Simulation summary

r2SCAN+rVV10 predicts that ordered BaAg2Sb1.5As0.5 (P-4m2, no. 115) has a σ_abs/V for a small spherical nanoparticle in water at λ = 400–700 nm of 13 μm²/μm³ and a σ_abs/V for a small spherical nanoparticle in water at λ = 700–1350 nm of 13 μm²/μm³.